DFT results

Task: estimate the r2SCAN ΔSCF on r2SCAN+rVV10 geometries result for a Ti atom (bonded to 4 Cl, and to O and F of the surface) of intact adsorbed TiCl4 on F-terminated amorphous HfO2 (6.7 F nm⁻²) (coverage 0.84 per nm²) (remark: not checked against measurements; one small patch, and a learned potential made the glass; the surface is metastable, as it has a lower form; a bond of the surface opens; less sure, as electrons probably drifted into a level that the hole pulls down; less sure for a transition metal in a compound).
Answer: ΔBE(Ti 2p3/2) vs. gas-phase TiCl4 (reference Ti bonded to 4 Cl) -1.35 eV and electronic relaxation part of the titanium 2p3/2 XPS shift, referenced to Ti attached to 4 Cl in TiCl4 vapour -1.51 eV

Task: estimate the PBEsol ΔSCF on r2SCAN+rVV10 geometries result for a surface Al atom (bonded to 4 O and F, and to O of the adsorbate; 1.9 Å below the adsorbate-free surface's top heavy atom) beside intact adsorbed CO2 on amorphous Al2O3 with 7.2 F per nm² (coverage 0.90 per nm²) (remark: its lab check passed, but had no case like this; one small patch, and a learned potential made the glass; the surface is metastable, as it has a lower form; its calibration, in a metal, may not carry over).
Answer: Al 2p3/2 BE (vs. E_vac of the adsorbate-free surface, one-point calibration to experiment) 81.82 eV

Q: What does ωB97M-V/SMD//B3LYP-D4 give for HCl-mediated Sc–N bond scission in the ScN model cluster Sc(OH)F(H2O)-NHSc(OH)2(H2O) in water (3 further explicit waters, etchant at 1 mol/L, its parts already together, a path on which the metal first binds the new group) (remark: this method missed its lab check; the metal has fewer neighbors than in many solids, so may react far more easily than its film; the metal may hold too few waters; ωB97M-V's barriers on metals are below measured ones; forms with a further bridge, which can be much lower, were left out)?
A: The Gibbs free energy barrier at 25 °C (largest rise from the reactants or any preceding minimum) is 54.3 kJ/mol and the log10 of the pseudo-first-order Eyring rate constant per bond in s⁻¹ at 25 °C and 1 mol/L preassociated etchant is 3.3.

Q: What does RPBE//rev-vdW-DF2 give for the reaction SiCl3OC(CH3)(CHC(CH3)(O))* → acac* + SiCl3* on Ni/Si-terminated NiSi(010) (axes b < a < c) (acac: acetylacetonate) (remark: a lower, chelated state may have been missed; the path may rise further; may include a sideways shift of the top layer, which this method favours; only an estimate, as no saddle converged)?
A: The Ea from the adsorbed reactant is 0.53 eV.

Task: estimate the DFT-r2SCAN result for Au replacing Zr in monoclinic zirconium(IV) oxide [P21/c] (net spin 1 μB at charge -2 and 0 μB at charge -3, in a metastable form at charge -2) (remark: it has rearranged away from the named sites; one vibration describes it poorly; such barriers missed their lab check, and real ones can be far lower).
Answer: classical barrier for electron capture at charge state -2 (configuration-coordinate diagram) 0.12 eV and ΔEb for e⁻ capture (Marcus), initial charge state -2 0.04 eV

Q: What does DFT-r2SCAN give for an O atom (bonded to 4 In; 3.61 Å from the defect) at interstitial H (charge -1; as a hydroxyl; nearest metals Ga at 2.5 Å, In at 2.6 Å, Zn at 2.6 Å, Zn at 3.0 Å and In at 3.1 Å) in amorphous In-Ga-Zn oxide (In:Ga:Zn = 3:2:1) (remark: such values missed their lab check; a learned potential made the glass; it may ionize in a larger cell; metals trap two of the electrons, and in HSE06 such forms are almost never as stable as charge +1; includes a lasting rearrangement of the glass)?
A: The electric quadrupole coupling constant C_Q of the O-17 nucleus is -1.36 MHz and the EFG asymmetry parameter η is 0.38.

Task: estimate the r2SCAN + transition-state theory with a kT/h prefactor result for a Ge dangling bond (backed by two Si and one Ge) near the interface of SiO2 on relaxed Si0.5Ge0.5(001) (0.5 Å into the Si0.5Ge0.5 from interface 2, total charge +1, reaction: Ge-H + H in a bond of the channel → bare Ge + H2) (remark: one path at one site in one model; the same calculation in HSE06 missed its lab check).
Answer: log10 kr (s⁻¹, ZPE-corrected, T = 125 °C) 2.0 and log10 kr (s⁻¹, ZPE-corrected, T = 400 °C) 6.7

Q: What does HSE06 (partly with r2SCAN force constants) + T-matrix and Boltzmann transport give for interstitial Na in β-trisilicon tetranitride (charge +1, no free-carrier scattering, 1e20 defects/cm³, averaged over directions) (remark: the same calculation in r2SCAN missed its lab check on dopants that give free carriers; the defect's scattering is probably a little low; this method makes the pure crystal's conductivity far too high; rough, as an atom is too loosely held to be harmonic)?
A: The lattice thermal conductivity (T = 300 K, boundary mean free path Λb = 20 nm) is 22.4 W/mK, the lattice thermal conductivity (T = 300 K, boundary mean free path Λb = 100 nm) is 52.8 W/mK and the lattice thermal conductivity (T = 300 K, boundary mean free path Λb = 1000 nm) is 104 W/mK.